Simulation summary

Calculations on a Cl atom (bonded to Al, and to 2 Mo of the surface) of intact adsorbed AlMe2Cl on Mo(110), with half a layer of O in threefold hollows (2×1) (coverage 0.89 per nm²) with RPBE ΔSCF on r²SCAN+rVV10 geometries (remark: its lab check passed, but had no case like this; at best metastable, as a reacted form is lower) yield a core-level Cl 2p3/2 binding energy (from the Fermi level, calibrated to one measured line) of 199.19 eV.

Calculations on a Cl atom (in Cl2Si; bonded to Si) of reacted SiHCl3 (split into Cl2Si (on O and Ru), H (on Ru) and Cl (on Ru)) on Ru(0001)-(2×2) with 0.25 ML of O in hcp sites (surface concentration Γ = 0.99 nm⁻²) with PBEsol ΔSCF on r²SCAN+rVV10 geometries (remark: its lab check passed, but had no case like this; other products may be lower) yield a core-level Cl 2p3/2 binding energy (from the Fermi level, calibrated to one measured line) of 198.79 eV.

Calculations on a Cl atom (in C2H5Cl2HfO2; bonded to Hf; one of 2 alike) of the adsorbed product of the step O-HfCl3* + glycol → O-HfCl2(OCH2CH2OH)* + HCl (earlier: HfCl4 binds at O-H and loses Cl as HCl) on α-cristobalite SiO<sub>2</sub>(101) surface with 4.9 single silanol groups per nm² (surface concentration Γ = 0.61 nm⁻²) with r²SCAN ΔSCF on r²SCAN+rVV10 geometries (remark: its lab check passed, but had no case like this; the product may have lower forms) yield a core-level Cl 2p3/2 binding energy (from the vacuum level of the adsorbate-free surface, calibrated to one measured line) of 204.61 eV.

With PBEsol ΔSCF on r²SCAN+rVV10 geometries, we obtain for a Cl atom (in Cl3Nb; bonded to Nb; Cl-Nb 2.31 Å) of reacted NbCl5 (split into Cl3Nb (on Al and Ru) and 2 × Cl (on Al and Ru)) on bare RuAl(110) (coverage 1.00 per nm²) (remark: its lab check passed, but had no case like this; other products may be lower) a core-level Cl 2p3/2 binding energy (from the Fermi level, calibrated to one measured line) of 198.37 eV.

Calculations on a Cl atom (bonded to Zr, and to Al of the surface; Cl-Zr 2.58 Å, Cl-surface Al 2.29 Å) of intact adsorbed ZrCl4 on bare α-Al2O3(0001) (coverage 0.73 per nm²) with HSE06 ΔSCF on r²SCAN+rVV10 geometries (remark: its lab check passed, but had no case like this) yield a core-level Cl 2p3/2 binding energy (from the vacuum level of the adsorbate-free surface, calibrated to one measured line) of 205.11 eV.

With HSE06 ΔSCF on r²SCAN+rVV10 geometries, we obtain for a Cl atom (bonded to Hf of the surface) of reacted SiCl2 (split into ClSi (on Hf and O) and Cl (on Hf)) on hydroxylated monoclinic HfO2(-111), with 2.3 terminal OH and 2.3 bridging OH per nm² (coverage 0.76 per nm²) (remark: its lab check passed, but had no case like this; other products may be lower) a core-level Cl 2p3/2 binding energy (from the vacuum level of the adsorbate-free surface, calibrated to one measured line) of 202.85 eV.

Calculations on a Cl atom (bonded to Zn of the surface; accepting an H bond from O) of reacted GaCl3 (split into Cl2Ga (on O) and Cl (on Zn)) on non-crystalline InGaZnO<sub>4</sub> carrying 6.9 OH per nm² of surface (surface concentration Γ = 0.86 nm⁻²) with HSE06 ΔSCF on r²SCAN+rVV10 geometries (remark: its lab check passed, but had no case like this; one small patch, and a learned potential made the glass; the surface is metastable, as it has a lower form; other products may be lower) yield a core-level Cl 2p3/2 binding energy (from the vacuum level of the adsorbate-free surface, calibrated to one measured line) of 203.11 eV.